Computed values

crystal	space group	functional	average volume per atom [Å3/atom]
Ge<sub>8</sub>Hf<sub>2</sub>Pd<sub>4</sub>TiZr	I4mm	SevenNet-0 (machine-learned potential)	17.2
Bi<sub>3</sub>Cd<sub>2</sub>SbSn<sub>2</sub>	C2	r²SCAN	37.3
Ge<sub>2</sub>K<sub>2</sub>PbSe<sub>4</sub>	C2/m	GGA-PBEsol	27.4
RbSe<sub>4</sub>TaTl<sub>2</sub>	I-42m	r²SCAN	33.1